Simulation summary

At the r2SCAN+D3(BJ) level, Sc2TiGa9 (P4/mmm) shows a mean density of states in a window of roughly ±0.4 eV centred on EF of 0.366 states/eV per atom.

According to vdW-DF-cx, W2MoBaSe3 (#11) has a mean density of states in a window of roughly ±0.4 eV centred on EF of 0.426 states/eV per atom.

According to r²SCAN, a Ga(Al) center in AlFeGe (#131) (25% Ga doping) has a mean density of states in a window of roughly ±0.4 eV centred on EF of 0.598 states/eV per atom.

According to PBEsol, a W(Zr) center (13-fold site) in Ni2Zr3Si4 (#12) (1 out of 9) has a mean density of states in a window of roughly ±0.4 eV centred on EF of 0.402 states/eV per atom.

At the TPSS level, Mn2Ga (I4/mmm) shows a mean density of states in a window of roughly ±0.4 eV centred on EF of 0.950 states/eV per atom.

At the HSE12 level, SnAl2GaRhSc3Ge (#6) shows a mean density of states in a window of roughly ±0.4 eV centred on EF of 0.235 states/eV per atom.

At the optB88-vdW level, a Mo(Sn) center in L12 SnPt3 (#221) (1 out of 8) shows a mean density of states in a window of roughly ±0.4 eV centred on EF of 0.508 states/eV per atom, a spin polarisation in the vicinity of the Fermi level of 12.85 %, a total magnetization of the cell of 1.273 μB and a highest spin magnetic moment among all atomic sites of 0.788 μB.

According to r²SCAN, Bi4AgCuPt2 (#10) has a mean density of states in a window of roughly ±0.4 eV centred on EF of 0.374 states/eV per atom and an enthalpy of mixing ΔH_mix from the P-3m1 end members PtAgBi2 and PtCuBi2 of 15.09 meV/atom.

According to HSE06, a neutral Sn vacancy in ScPtNiSn (F-43m) (32-atom cell) has a mean density of states in a window of roughly ±0.4 eV centred on EF of 0.388 states/eV per atom.

According to PBEsol, Si substituting for C (next to 2 Cr, 3 Ta and 1 Ti) in Ti2CrTa3C6 (P-1) (1 in 12) has a mean density of states in a window of roughly ±0.4 eV centred on EF of 0.324 states/eV per atom, a total magnetization of the cell of 0.000 μB and a highest spin magnetic moment among all atomic sites of 0.000 μB.

At the HSE06 level, a Si(C) center in Ta3CN2 (#187) (1 out of 8) shows a mean density of states in a window of roughly ±0.4 eV centred on EF of 0.323 states/eV per atom.

At the HSE06 level, W2Si (#70) shows a mean density of states in a window of roughly ±0.4 eV centred on EF of 0.365 states/eV per atom.

According to HSE06, a Zn(In) center (site 1 of 3) in In6Co (#123) (1 out of 24) has a mean density of states in a window of roughly ±0.4 eV centred on EF of 0.474 states/eV per atom.

According to PBEsol, an Ag(Pt) center in InPdPtLa (#187) (1 out of 8) has a mean density of states in a window of roughly ±0.4 eV centred on EF of 0.505 states/eV per atom.

At the LDA level, Ga2InCa5 (#140) shows a mean density of states in a window of roughly ±0.4 eV centred on EF of 0.832 states/eV per atom.

According to PBEsol, MnCoPtNi (Pmmm) has a mean density of states in a window of roughly ±0.4 eV centred on EF of 1.256 states/eV per atom, a spin polarisation in the vicinity of the Fermi level of 25.94 % and a highest spin magnetic moment among all atomic sites of 2.864 μB.